r2SCAN+rVV10 run on Pt2PoSe3 (C2/m) finished: dNN(Pt–Se) = 2.51 Å, dNN(Pt–Po) = 2.71 Å
r²SCAN run on AuTi3CN (P-3m1, trigonal) finished: dNN(Ti–N) = 2.05 Å, dNN(Ti–C) = 2.07 Å, dNN(Ti–Au) = 2.83 Å
r2SCAN+rVV10 run on SnTeSe (Pnma, orthorhombic) finished: dNN(Sn–Se) = 2.74 Å, NN Te–Te separation = 2.94 Å
r²SCAN run on Cr2W (Fd-3m, cubic) finished: NN Cr–Cr separation = 2.39 Å, dNN(W–Cr) = 2.80 Å
r²SCAN run on Sc3MgGa2 (P4/mmm) finished: dNN(Sc–Ga) = 2.88 Å, dNN(Sc–Mg) = 3.06 Å
r²SCAN run on Zn6Au8Ag (R-3, rhombohedral) finished: dNN(Au–Zn) = 2.59 Å, dNN(Ag–Zn) = 2.80 Å
r²SCAN run on Ti4GaAl (C2/m) finished: dNN(Ti–Ga) = 2.78 Å, dNN(Ti–Al) = 2.79 Å
r²SCAN run on Pd8Mg2Te (Immm, orthorhombic) finished: dNN(Pd–Te) = 2.54 Å, dNN(Mg–Pd) = 2.70 Å, NN Pd–Pd separation = 2.72 Å
r2SCAN+rVV10 run on AgSn2SbSe4 (P2/m) finished: dNN(Ag–Se) = 2.82 Å, dNN(Sb–Se) = 2.87 Å, dNN(Sn–Se) = 2.93 Å
r2SCAN+rVV10 run on Ag2ScTe3 (C2/m) finished: dNN(Ag–Te) = 2.73 Å, dNN(Sc–Te) = 2.88 Å
r²SCAN run on InRu4Hf5 (P4/mmm, tetragonal) finished: dNN(Hf–Ru) = 2.78 Å, dNN(Hf–In) = 3.19 Å
r²SCAN run on Ba2PtZn (Amm2) finished: dNN(Pt–Zn) = 2.59 Å, dNN(Ba–Pt) = 3.27 Å, dNN(Ba–Zn) = 3.31 Å
r2SCAN+U run on CoCuSrF6 (C2, monoclinic) finished: dNN(Cu–F) = 1.92 Å, dNN(Co–F) = 1.99 Å, dNN(Sr–F) = 2.41 Å
r²SCAN run on ZnTi6Ge3 (Cmcm, orthorhombic) finished: dNN(Zn–Ge) = 2.46 Å, NN Ge–Ge separation = 2.55 Å, dNN(Ti–Ge) = 2.57 Å, dNN(Ti–Zn) = 2.58 Å
r²SCAN run on VMo2Cr (P4/mmm) finished: dNN(Mo–Cr) = 2.62 Å, dNN(V–Mo) = 2.62 Å
r²SCAN run on AgRhLa3 (P-1, triclinic) finished: dNN(La–Rh) = 2.74 Å, NN Ag–Ag separation = 2.93 Å
r²SCAN run on BaMgInSn2 (I-4m2) finished: dNN(In–Sn) = 2.98 Å, dNN(Mg–Sn) = 2.98 Å, dNN(Ba–Sn) = 3.72 Å
r²SCAN run on PmRhTeO6 (P-31c) finished: dNN(Te–O) = 1.94 Å, dNN(Rh–O) = 2.04 Å, dNN(Pm–O) = 2.37 Å
r2SCAN+rVV10 run on HgTlBrF2 (P21/m, monoclinic) finished: dNN(Hg–F) = 2.31 Å, dNN(Tl–F) = 2.53 Å, dNN(Hg–Br) = 2.61 Å
r²SCAN run on GaCo (C2/m, monoclinic) finished: dNN(Co–Ga) = 2.46 Å
r²SCAN run on SnCaLi (P-6m2, hexagonal) finished: dNN(Li–Sn) = 2.83 Å, dNN(Li–Ca) = 3.19 Å, dNN(Ca–Sn) = 3.24 Å
r²SCAN run on Bi2SnRh3 (Cmcm, orthorhombic) finished: dNN(Rh–Sn) = 2.69 Å, dNN(Rh–Bi) = 2.75 Å
r²SCAN run on VCo2Pt8 (C2/m) finished: dNN(Co–Pt) = 2.65 Å, NN Pt–Pt separation = 2.68 Å, dNN(V–Pt) = 2.72 Å
r2SCAN+rVV10 run on C13H12O4 (P21, monoclinic) finished: dNN(H–O) = 0.98 Å, dNN(C–H) = 1.08 Å, dNN(C–O) = 1.21 Å, NN C–C separation = 1.33 Å